Simulation summary

formula	space group	system	method	result	experiment
tetrataenite (FeNi)	-	[110], [001] shear strain component = +3.6%	DFT-r2SCAN	density of states within about 0.2 eV of the Fermi energy 0.591 states/eV per atom; ⟨vF⟩ 5.251 10⁵ m/s; spin polarization near the Fermi level -56.67 %; highest spin magnetic moment among all atomic sites 2.908 μB; E_strain 4.959 meV atom⁻¹; shear component of the stress tensor 4.254 GPa	unstrained Fe0.5Ni0.5 (alloy, Fm-3m): ordered moment 2.6 μB (for Fe, neutron diffraction and magnetometry)
Hg2La	No. 191	-	AM05	density of states within about 0.2 eV of the Fermi energy 0.761 states/eV per atom; ⟨vF⟩ 5.084 10⁵ m/s	-